Computed values

HSE06 hybrid DFT run on orthorhombic Zn2AlSbN4 [Pmn21, orthorhombic] finished: calculated E_gap = 2.26 eV
DFT (PBE) run on hexagonal YGe2 [P6/mmm, hexagonal] finished: V/N = 22.0 Å3/atom
r²SCAN, from the Fermi surface run on tetragonal ReGa3 [P42/mnm, tetragonal] finished: average plasma frequency = 1.93 eV
r2SCAN meta-GGA run on orthorhombic YAlGe [Cmcm, orthorhombic] finished: mass density = 5.15 g/cm3, energy relative to the most stable decomposition products = -28 meV/atom, cohesive energy (E_coh) = 4.59 eV atom⁻¹, N(E_F) = 0.26 per eV per atom
HSE06 hybrid DFT run on monoclinic Na2ZnGeSe4 [Pc, monoclinic] finished: calculated E_gap = 2.65 eV
r2SCAN meta-GGA run on PtGe2Se4 [P2/m] finished: magnetization M = 0.00 μ_B/atom
r2SCAN meta-GGA run on orthorhombic Li8As2Te [Immm, orthorhombic] finished: DOS effective mass of electrons m_de = 0.64 m₀, lightest principal electron mass = 0.32 m₀, heaviest principal electron mass = 0.44 m₀, interband spacing to the next-higher band at the electron band edge = 1.35 eV, DOS effective mass m_d* for holes = 1.45 m₀, effective hole mass m_h* along the direction of smallest mass = 0.27 m₀
r²SCAN+rVV10 run on trigonal Mn3Ge2Te5 [P-3m1, trigonal] finished: V/N = 25.0 Å3/atom
r2SCAN meta-GGA run on trigonal Li3BiBr6 [P31m, trigonal] finished: V/N = 30.1 Å3/atom
r²SCAN+rVV10 run on monoclinic HgPt4S5 [P2/c, monoclinic] finished: V/N = 19.1 Å3/atom
DFT (PBEsol) run on SrMgZn4P4 [C2/m] (remark: without LO-TO splitting) finished: highest Γ-point phonon frequency = 335 1/cm
r²SCAN+D4 run on triclinic ThTe2Cl2 [P-1, triclinic] finished: E_form = -1.71 eV atom⁻¹
DFT (PBEsol) run on perovskite CaCoH3 finished: largest local moment = 0.95 μ_B, spontaneous magnetization = 0.00 T, energy by which FM order is favored over the best competing order = -29 meV per magnetic atom
r²SCAN+rVV10 run on trigonal TlCrSn2Se6 [P-31m, trigonal] finished: largest local moment = 2.87 μ_B, spontaneous magnetization = 0.00 T, energy by which FM order is favored over the best competing order = -31 meV per magnetic atom
r2SCAN meta-GGA run on anti-CdI2-type dititanium oxide finished: intrinsic resistivity at 300 K = 19.5 μΩ·cm
r2SCAN meta-GGA run on orthorhombic YHgTlPb [Pmmm, orthorhombic] finished: magnetization M = 0.00 μ_B/atom
r2SCAN meta-GGA run on hexagonal BaGaSn [P63mc, hexagonal] finished: mass density = 5.66 g/cm3, energy relative to the most stable decomposition products = -4 meV/atom, cohesive energy (E_coh) = 3.38 eV atom⁻¹, N(E_F) = 0.42 per eV per atom
r2SCAN meta-GGA run on orthorhombic RbNaTa2O6 [Amm2, orthorhombic] finished: V/N = 12.7 Å3/atom
r²SCAN+rVV10 run on CuGaGeTe4 [I-4] finished: E_form = -0.20 eV atom⁻¹
r²SCAN+D4 run on triclinic NbO2Br2 [P-1, triclinic] finished: magnetization M = 0.00 μ_B/atom
r²SCAN+rVV10 with independent particles and r²SCAN+rVV10's gap, at long wavelengths run on hexagonal CsScTe2 [P63/mmc, hexagonal], gap: own, wavelength: 589, thickness: 500 finished: long-wavelength refractive index (IPA) = 2.78, independent-particle birefringence Δn in the long-wavelength limit = 0.216
r2SCAN meta-GGA run on alpha-zinc pyrovanadate [C2/c, monoclinic] finished: electronic dielectric constant = 4.15, wavenumber of the softest optical phonon = 74 1/cm, frequency of the highest optical mode at the Γ point (LO–TO splitting included) = 997 1/cm, Pekar factor 1/ε_∞ − 1/ε_0 = 0.135
r²SCAN+rVV10 run on defect chalcopyrite CdAl2Te4 finished: calculated smallest valence-to-conduction band separation at the same k-point = 2.22 eV
r2SCAN meta-GGA run on monoclinic Ba3InN [C2/m, monoclinic] finished: V/N = 36.3 Å3/atom
r2SCAN meta-GGA run on tetragonal KTlCl2 [P4/mmm, tetragonal] finished: optical dielectric constant calculated with r2SCAN = 3.60
r²SCAN+rVV10 run on TlLaSe3 [Pmmn] finished: V/N = 29.9 Å3/atom
DFT (PBEsol) run on orthorhombic Rb2CaSiO4 [Pmn21, orthorhombic] finished: mass density = 3.66 g/cm3
r²SCAN+rVV10 run on hexagonal Rb6MoN4 [P63mc, hexagonal] finished: magnetization M = 0.00 μ_B/atom
r2SCAN meta-GGA run on trigonal SrCaLaH7 [P3m1, trigonal] finished: mass density = 3.39 g/cm3, energy relative to the most stable decomposition products = 22 meV/atom, cohesive energy (E_coh) = 3.07 eV atom⁻¹
r²SCAN, from the optical spectrum run on cubic dizirconium carbide finished: plasma frequency of the Drude term = 2.89 eV
r2SCAN meta-GGA run on cubic SrTe3 [Im-3m, cubic] finished: V/N = 35.6 Å3/atom
r2SCAN meta-GGA run on BaGe2 [P4332] finished: mass density = 5.61 g/cm3, energy relative to the most stable decomposition products = 50 meV/atom, cohesive energy (E_coh) = 3.84 eV atom⁻¹ [experiment: BaGe2 (orthorhombic BaSi2 type, Pnma): density = 5.14 g/cm³]